DFT results

* RbCaH3 (space group Pm-3m): DFT (PBEsol) electron effective mass 0.48 mₑ